Computed values

With r2SCAN+rVV10, we obtain for the (110) face of Al2GeSe in No. 122 (10.1 Å film) (remark: doubtful: it includes the strain energy of another functional's geometry) a γ_surf of 0.9 J/m^2.
With HSE06, we obtain for the (001) face of Ba2ScO4 in No. 139 (19.8 Å film) (remark: doubtful: it includes the strain energy of another functional's geometry) a γ_surf of 0.5 J/m^2.
With PBEsol, we obtain for a substitutional S impurity at the O site (next to 1 Ge, 1 Hf and 1 Si) in HfGeSi2O8 in No. 35 (1 in 16) a calculated largest gap near E_F of 2.638 eV and a calculated HOMO-LUMO energy gap ΔE_HL of 2.638 eV.
Calculations on a substitutional P impurity at the C site (next to 3 Mo and 3 Ti) in Ti5Mo3C2N2 in No. 5 (1 in 6) with PBEsol yield a mean density of states in a window of roughly ±0.4 eV centred on E_F of 0.673 states/eV per atom.